[PET-OMat-S (machine-learned potential)] NaPrRuH6 (P4/nmm, #129): formation energy per atom = -0.47 eV per atom
[SevenNet-0 (machine-learned potential)] Pd2Cu7Sn3 (P3m1, #156): formation energy per atom = -0.11 eV per atom
[MACE-MPA-0 (machine-learned potential)] CoPtFe6 (P-6m2) (remark: not the ground state): formation energy per atom = 0.03 eV per atom
[HSE] ordered Cd2Sn0.5Si0.5O4 (P3m1, #156): formation energy per atom = -1.53 eV per atom
[r²SCAN] Ce2Li2O2TeS (Imma): formation energy per atom = -2.55 eV per atom
[HSE06+D3(BJ)] C2H8ClNOPb (P-1, #2): formation energy per atom = -0.12 eV per atom
[PET-OMat-S (machine-learned potential)] PtAgCuAl (Pmmm, #47): formation energy per atom = -0.37 eV per atom
[rSCAN] Pb2HfNbO6 (P4/mmm) (remark: doubtful: it includes the strain energy of another functional's geometry): formation energy per atom = -2.48 eV per atom